glassy InGaZnO4, Ga atom (bonded to 4 O; to 5 O without the defect; 3.63 Å from the defect) at interstitial H (charge -1; as H on metal; nearest metals Zn at 1.6 Å, In at 1.9 Å, Zn at 2.5 Å, Ga at 3.5 Å and Ga at 3.5 Å) | r2SCAN (remark: such values missed their lab check; a learned potential made the glass; usually not the lowest form at this charge) | quadrupole coupling C_Q of ⁷¹Ga: -24.2 MHz | field-gradient asymmetry η: 0.87
aqueous cleavage of the Si-O bond of Si(CH3)3-OH (a cluster model of a low-k organosilicate) by OH⁻, plus 3 explicit H2O, etchant conc. 1 M, proceeding associatively | PBE0-D3(BJ)/SMD//B3LYP-D4 (remark: this method missed its lab check) | Gibbs energy barrier at 25 °C (largest rise from the reactants or any minimum reached first): 82.4 kJ/mol | log10 of the Eyring rate per bond in s⁻¹ (25 °C, 1 mol/L of etchant): -1.6
first TS of aqueous H2O2-mediated Si-Si bond oxidation in the silicon model cluster SiF3-SiH2OH, 3 further explicit waters, etchant at 1 mol/L, multistep oxidation; at this point: Si-O forms | B3LYP-D4/C-PCM | Si-Si distance (bond to the leaving group): 2.347 Å | magnitude of the imaginary frequency: 69 cm-1 | Si-O distance (forming bond): 2.195 Å | angle between the forming bond and the bond to the leaving group: 90 degrees
alpha-Al2O3, complex formed by Ga on the Al site and N on the O site, charge +2, spin 1/2, about C1 symmetry, nucleus: N with 1 O at 1.44 Å and 3 Al at 1.96 to 2.10 Å, part of the defect and with the most spin | HSE06 | net p spin on the atom (in its PAW sphere): 0.513 electrons
reaction Ru(CH3)Cp(CO)2* + O* → Ru(CH2)Cp(CO)2* + OH* on Ru(0001) precovered with 10.1 O per nm², cell cross-section 1.59 nm^2 | optB88-vdW//rev-vdW-DF2 (remark: the same calculation in rev-vdW-DF2 missed its lab check on clean surfaces' barriers; the barrier may be too high, as the path starts above the reactants' lowest state) | activation barrier from the separately adsorbed reactants: 1.68 eV
amorphous Ga-Zn oxide (Ga:Zn = 1:1), Zn atom (bonded to 4 O; 3.70 Å from the defect) at an O vacancy holding one H (charge -1; as H on metal; the missing O was bonded to 1 Ga and 2 Zn; nearest metals Ga at 1.7 Å, Zn at 2.0 Å, Zn at 2.3 Å, Zn at 2.8 Å and Ga at 3.6 Å) | HSE06 on r2SCAN geometries (remark: such values missed their lab check; a learned potential made the glass; it may ionize in a larger cell; metals trap two of the electrons) | quadrupole coupling C_Q of ⁶⁷Zn: -12.9 MHz
wurtzite AlN [P63mc], Hg on the Al site, defect charge 0, electron spin 1/2, point symmetry close to C_3v | r2SCAN on HSE06 geometries | net spin on all the Al atoms: 0.01 electrons | net spin on all the Hg atoms: 0.10 electrons | net spin on all the N atoms: 0.89 electrons
amorphous oxide with a metal composition of In:Ga:Zn = 4:1:1, Zn atom (bonded to 4 O and 1 H; to 4 O without the defect; 1.96 Å from the defect) at interstitial H (charge -1; as H on metal; nearest metals In at 1.8 Å, Zn at 2.0 Å, In at 2.6 Å, Ga at 3.0 Å and Ga at 3.2 Å) | LAK on r2SCAN geometries (remark: such values missed their lab check; a learned potential made the glass; usually not the lowest form at this charge) | quadrupole coupling C_Q of ⁶⁷Zn: 22.6 MHz
reaction WBr5* → WBr4* + Br* on Si-terminated tetragonal WSi2(112) precovered with 4.8 CH3 per nm², cell cross-section 1.24 nm^2 | harmonic transition-state theory on r2SCAN+rVV10//rev-vdW-DF2 (remark: the same calculation in rev-vdW-DF2 missed its lab check on clean surfaces' barriers; the surface itself rearranges; the layer rearranges into a higher form than its reference, and a lower one may exist; may be too fast, as any rise to the separated fragments isn't counted) | log10 of the forward rate constant in s⁻¹ (200 °C): 8.9 | log10 of the forward rate constant in s⁻¹ (300 °C): 9.6 | log10 of the forward rate constant in s⁻¹ (400 °C): 10.1
Rh [Fm-3m], interstitial carbon paired with off-centre substitutional fluorine on the rhodium site, supercell of 108 sites, d(C–F) = 4.62 Å, no host neighbors in common, CN(C–Rh) = 6, CN(F–Rh) = 3 | RPBE on rescaled r2SCAN geometries (remark: not checked against measurements; may include binding to the vacancy beside F) | binding energy (positive if they attract): 0.036 eV
near-interfacial H_i defect in an a-La2O3/a-SiO2 stack, at a depth of 4.0 Å in amorphous La2O3 from interface 1, bonded to 1 La + 1 O for q = +1 and to 3 La for q = -1 | HSE06 (remark: one site in one model; a metastable level; includes a wider rearrangement of the stack; the H stays a proton, with its electrons on the stack's own atoms; a charge may be bound only by the small cell; this method missed its lab check; includes rebonding) | vertical level above valence band of amorphous La2O3 (charge -1 to 0): -0.09 eV | relaxation energy after the vertical transition (charge -1 to 0): 2.69 eV | mass-weighted displacement ΔQ between the charge states (0/-1): 14.7 amu^½ Å
baddeleyite-type HfO2, complex formed by Ca on the Hf site and Ti on the Hf site, charge -2, atom: Ca with 7 O at 2.20 to 2.42 Å, part of the defect | r2SCAN | Bader charge of Ca (ground state): 1.57 e
the aqueous cleavage of the Si-O bond of Si-OH at a corner of the cage Si4O6, whose other corners bear H (a cluster model of SiO2) by F⁻, 3 further explicit waters, etchant at 1 mol/L, associative path | ωB97M-V/SMD//B3LYP-D4 (remark: this method missed its lab check; a lower path may exist) | gas-phase electronic part of the Gibbs energy barrier at 25 °C: 167.5 kJ/mol | continuum solvation part of the Gibbs energy barrier at 25 °C: -40.6 kJ/mol | zero-point part of the Gibbs energy barrier at 25 °C: -13.0 kJ/mol | thermal enthalpy part of the Gibbs energy barrier at 25 °C: 1.0 kJ/mol | entropic (-TΔS) part of the Gibbs energy barrier at 25 °C: -4.5 kJ/mol
one helium atom introduced into the amorphous Ti42Si8N50 structure, averaged over structural models, ZPE neglected | PBEsol on rescaled r2SCAN geometries (remark: not checked against measurements; a cell of the glass isn't fully settled; the settled glass's own saddles weren't calculated, which makes the barrier unsure; for H in metallic glasses such barriers are mostly above the measured ones; a learned potential made the glass) | activation energy of permeation (per atom, from He gas): 2.41 eV
otherwise H-covered Si(001)-2×1, band of the Si-Cl stretch of Cl bonded to Si (one mode per cell) at the reacting site after the step BCl3(g) → BCl2* + Cl* (at the two atoms of one dimer (bare Si and bare Si)), 2.4 nm² cell | rev-vdW-DF2 (remark: not checked against measurements; the product may have lower forms) | infrared intensity (per cell, field normal to the surface): 16 km/mol
reaction Ru(tmm)(CO)3* → Ru(CO)3* + tmm* on Al-terminated RuAl(100) precovered with 14.9 Al per nm², 1.61 nm² cell, tmm: trimethylenemethane | r2SCAN+rVV10//rev-vdW-DF2 (remark: the same calculation in rev-vdW-DF2 missed its lab check on clean surfaces' barriers; the barrier may be far too high, as the path may not begin at the reactant's lowest pose; the surface itself rearranges; the layer is metastable; the path may rise further; only an estimate, as no saddle converged) | energy of the transition state relative to the gas-phase reactant: -1.56 eV
Cl in fcc Cu: grain-boundary diffusion, Σ9 (221)[1-10] symmetric tilt | PBEsol (remark: the same calculation in r2SCAN missed its lab check; may depend on the cell's width) | activation energy in the easiest direction minus the bulk's: -0.96 eV | activation energy in the easiest direction minus the bulk's, plus the segregation energy: -1.66 eV
α-quartz SiO2, complex formed by As on the Si site and Sn on the Si site, charge 0, spin 1/2, about C1 symmetry, nucleus: Si with 4 O at 1.61 to 1.62 Å, 3.15 Å from the atom with the most spin | HSE06 (remark: this charge is never the stable one) | net spin on the atom (in its Voronoi cell): 0.010 electrons | net s spin on the atom (in its PAW sphere): 0.002 electrons | net p spin on the atom (in its PAW sphere): 0.005 electrons | net d spin on the atom (in its PAW sphere): 0.004 electrons
HfZrO4 [Pc], N at an interstitial site, overall spin moment 1 μB when the defect charge is +4, 0 μB when it is +3, metastable arrangement when it is +3 | r2SCAN (remark: one charge is never the lowest (negative U); one charge would lose its carrier to a band; the host also self-traps holes; such energies were too low in their lab check) | vertical photoionization energy (hole release from charge +4): 1.63 eV
Si3N4, Si primary knock-on atom (PKA), β-Si3N4 structure, 4-fold coordinated by N, 182-atom supercell at 0 K, PKA direction [-0.54 0.06 0.49 -1], 34° from the nearest bond direction, impact parameter 0.3 Å with the Si atom 3.0 Å ahead, single trajectory at a PKA energy of 97.2 eV | r2SCAN molecular dynamics (remark: there may be one vacancy fewer) | number of vacant N sites left: 1 | number of vacant Si sites left: 1
gaseous BH(tBu)2⁺, doublet, cation of: bis(tert-butyl)borane | ωB97X-D3(BJ) | Hirshfeld charge on the B atom: 0.19 e | Hirshfeld charge on the lone H on the central B: -0.02 e | least positive Hirshfeld charge on one tert-butyl ligand: 0.16 e | most positive Hirshfeld charge on one tert-butyl ligand: 0.67 e | Hirshfeld spin population on the B atom: 0.18 | Hirshfeld spin population on the lone H on the central B: 0.02
As vacancy near the interface of Al2O3 on As-terminated GaAs(001), 0.7 Å into the GaAs from interface 1, the upper As-terminated (001) face of GaAs against Al2O3, at a site bonded to 2 Al + 2 Ga, Fermi level at the VBM of GaAs, against grey As | HSE06 (remark: one site in one model; the defect moves or rebonds away from this site; includes a wider rearrangement of the stack; not checked against measurements) | formation energy (charge +1): 2.97 eV | formation energy (charge 0): 2.95 eV
CH3 adsorbed on Nb-precovered (16.9 nm⁻²) Si-terminated NbSi2(10-12), cell cross-section 1.53 nm^2 | rev-vdW-DF2 (remark: the surface itself rearranges; the layer rearranges into a lower form than its reference; an adsorbed state may be short-lived; the layer is metastable) | shortest bond from adsorbate C to surface Nb: 2.46 Å | shortest bond from adsorbate H to surface Nb: 2.21 Å | longest C-H bond length within the adsorbate: 1.13 Å
detachment of the CCHCHCHCH ring from Ir(cyclo[CCHCHCHCH])(C2H4)2* on Ir(111), with the ring and Ir(C2H4)2 both remaining adsorbed | harmonic transition-state theory on RPBE//rev-vdW-DF2 (remark: an adsorbate's ring lies on the surface, and has nearly left its metal; the saddle has no imaginary mode on a rigid slab; the saddle is mainly another motion than the bond's breaking) | log10 of the forward rate constant in s⁻¹ (200 °C): 6.7 | log10 of the forward rate constant in s⁻¹ (300 °C): 8.0 | log10 of the forward rate constant in s⁻¹ (400 °C): 8.9